We ran LDA on Fe2CoPt7Ni4 [P4mm] (remark: doubtful: it includes the strain energy of another functional's geometry) and found that its E_f is -0.1 eV/atom. When CaPdAuAg [I-4m2, No. 119] is calculated with optB88-vdW (remark: doubtful: it includes the strain energy of another functional's geometry), the E_f is -0.5 eV/atom. We ran r²SCAN on La4PdRh3 [Cm] and found that its E_f is -0.8 eV/atom. When InRhO3 [Pnma] is calculated with HSE06, the E_f is -1.2 eV/atom. We ran MACE-MPA-0 (machine-learned potential) on In₅As₃PSb [P1, No. 1] and found that its E_f is -0.2 eV/atom. We ran PBEsol on RbAlSe₂ [C2/c, No. 15] and found that its E_f is -1.1 eV/atom. We ran LDA on SrMg₅P₄ [P-3m1, No. 164] (remark: doubtful: it includes the strain energy of another functional's geometry) and found that its E_f is -0.8 eV/atom. We ran PBEsol on W₆Si₃CN₂ [P2, No. 3] and found that its E_f is -0.1 eV/atom. When V₂W₆CN₇ [P3m1, No. 156] is calculated with optB86b-vdW (remark: doubtful: it includes the strain energy of another functional's geometry), the E_f is -0.6 eV/atom. When Mn2FeCo7 [P1] is calculated with BEEF-vdW (remark: doubtful: it includes the strain energy of another functional's geometry), the E_f is 0.1 eV/atom. We ran HSE06 on TaNbW2Co6Ni6 [Imm2] (remark: doubtful: it includes the strain energy of another functional's geometry) and found that its E_f is 0.2 eV/atom. When HfNb₅C₄ [C2/m, No. 12] is calculated with r²SCAN, the E_f is -0.7 eV/atom.